Calculated properties

DFT (r2SCAN) predicts that the Sc-Au compound ScAu$_{5}$ (space group P-62m) has an electrons per atom (filled shells, Sc 3d) of 1.9, a band centre from the Fermi level (filled shells, Sc 3d) of -2.90 eV, an electrons per atom (filled shells, Au 5d) of 9.7 and a band centre from the Fermi level (filled shells, Au 5d) of -4.66 eV. r2SCAN+U+rVV10 gives the thallium tin vanadium bromide TlSnVBr$_{6}$ (space group P312) an electrons per atom (filled shells, V 3d) of 3.6, a band centre from the valence band top (filled shells, V 3d) of -1.16 eV, an electrons per atom (filled shells, Br 4p) of 5.4 and a band centre from the valence band top (filled shells, Br 4p) of -2.77 eV. DFT (r2SCAN) gives the palladium tin telluride Pd$_{3}$Sn$_{2}$Te$_{2}$ (space group P2$_{1}$/c) an electrons per atom (filled shells, Te 5s) of 1.8, a band centre from the Fermi level (filled shells, Te 5s) of -11.85 eV, an electrons per atom (filled shells, Te 5p) of 4.2 and a band centre from the Fermi level (filled shells, Te 5p) of -3.61 eV. r2SCAN+U+rVV10 gives MnHg$_{3}$O$_{2}$F$_{6}$ (space group P-3m1) an electrons per atom (filled shells, F 2p) of 5.6 and a band centre from the valence band top (filled shells, F 2p) of -2.95 eV. DFT (r2SCAN) gives the Y-V-Ga compound YV$_{2}$Ga$_{4}$ (space group I4/mmm) an electrons per atom (filled shells, Y 4d) of 2.3, a band centre from the Fermi level (filled shells, Y 4d) of -2.70 eV, an electrons per atom (filled shells, V 3d) of 3.9, a band centre from the Fermi level (filled shells, V 3d) of -1.59 eV, an electrons per atom (filled shells, Ga 4s) of 1.0 and a band centre from the Fermi level (filled shells, Ga 4s) of -7.07 eV. DFT (r2SCAN) gives Co6NiRh (space group Amm2) an electrons per atom (filled shells, Co 3d) of 7.7, a band centre from the Fermi level (filled shells, Co 3d) of -2.96 eV, an electrons per atom (filled shells, Ni 3d) of 8.8, a band centre from the Fermi level (filled shells, Ni 3d) of -2.35 eV, an electrons per atom (filled shells, Rh 4d) of 8.4 and a band centre from the Fermi level (filled shells, Rh 4d) of -3.31 eV. DFT (r2SCAN) gives the La-Ir-In compound La$_{11}$Ir$_{4}$In$_{9}$ (space group Cmmm) an electrons per atom (filled shells, In 5s) of 1.2, a band centre from the Fermi level (filled shells, In 5s) of -5.45 eV, an electrons per atom (filled shells, In 5p) of 2.0 and a band centre from the Fermi level (filled shells, In 5p) of -1.72 eV. DFT (r2SCAN) predicts that CaIn2As2O7 (space group R32) has an electrons per atom (filled shells, As 4p) of 1.7, a band centre from the valence band top (filled shells, As 4p) of -3.75 eV, an electrons per atom (filled shells, O 2p) of 5.0 and a band centre from the valence band top (filled shells, O 2p) of -2.79 eV. DFT (r2SCAN) gives the Mg-Pt-In compound Mg$_{5}$PtIn (space group P4/mmm) an electrons per atom (filled shells, Pt 5d) of 9.5, a band centre from the Fermi level (filled shells, Pt 5d) of -3.40 eV, an electrons per atom (filled shells, In 5s) of 1.7, a band centre from the Fermi level (filled shells, In 5s) of -5.59 eV, an electrons per atom (filled shells, In 5p) of 3.8 and a band centre from the Fermi level (filled shells, In 5p) of -2.20 eV. DFT (r2SCAN) predicts that the yttrium magnesium zirconium nitride YMgZr$_{2}$N (space group P4/mmm) has an electrons per atom (filled shells, Y 4d) of 2.3, a band centre from the Fermi level (filled shells, Y 4d) of -1.68 eV, an electrons per atom (filled shells, Zr 4d) of 3.0, a band centre from the Fermi level (filled shells, Zr 4d) of -1.67 eV, an electrons per atom (filled shells, N 2p) of 4.1 and a band centre from the Fermi level (filled shells, N 2p) of -4.48 eV. r2SCAN+rVV10 predicts that C$_{6}$H$_{7}$N$_{3}$O (space group C2/c) has an electrons per atom (filled shells, N 2p) of 3.7 and a band centre from the valence band top (filled shells, N 2p) of -4.63 eV. DFT (r2SCAN) gives the Sc-Pd-In compound ScPd$_{3}$In$_{2}$ (space group P-3m1) an electrons per atom (filled shells, Sc 3d) of 1.7, a band centre from the Fermi level (filled shells, Sc 3d) of -2.61 eV, an electrons per atom (filled shells, Pd 4d) of 9.3, a band centre from the Fermi level (filled shells, Pd 4d) of -3.40 eV, an electrons per atom (filled shells, In 5s) of 1.1 and a band centre from the Fermi level (filled shells, In 5s) of -6.47 eV. DFT (r2SCAN) predicts that the tantalum oxide Ta$_{6}$O$_{13}$ (space group C2/m) has an electrons per atom (filled shells, Ta 5d) of 2.6, a band centre from the Fermi level (filled shells, Ta 5d) of -6.45 eV, an electrons per atom (filled shells, O 2p) of 4.9 and a band centre from the Fermi level (filled shells, O 2p) of -6.53 eV. r2SCAN+rVV10 predicts that the rubidium bismuth magnesium selenide RbBiMgSe$_{3}$ (space group P2$_{1}$/m) has an electrons per atom (filled shells, Rb 4p) of 6.0, a band centre from the valence band top (filled shells, Rb 4p) of -10.43 eV, an electrons per atom (filled shells, Bi 6s) of 2.0, a band centre from the valence band top (filled shells, Bi 6s) of -9.78 eV, an electrons per atom (filled shells, Bi 6p) of 2.3 and an electrons per atom (filled shells, Se 4p) of 5.0. r2SCAN+rVV10 predicts that C$_{10}$H$_{6}$Br$_{4}$Cl$_{2}$CoN$_{2}$ (space group P-4b2) has an electrons per atom (filled shells, H 1s) of 0.7, a band centre from the valence band top (filled shells, H 1s) of -6.80 eV, an electrons per atom (filled shells, Br 4p) of 5.0, a band centre from the valence band top (filled shells, Br 4p) of -3.02 eV, an electrons per atom (filled shells, Cl 3p) of 5.6 and a band centre from the valence band top (filled shells, Cl 3p) of -2.44 eV. r2SCAN+rVV10 predicts that chalcopyrite SnMgAs$_{2}$ has an electrons per atom (filled shells, Sn 5s) of 1.3, a band centre from the valence band top (filled shells, Sn 5s) of -7.77 eV, an electrons per atom (filled shells, Sn 5p) of 2.2, an electrons per atom (filled shells, As 4s) of 1.7, a band centre from the valence band top (filled shells, As 4s) of -10.34 eV and an electrons per atom (filled shells, As 4p) of 4.1.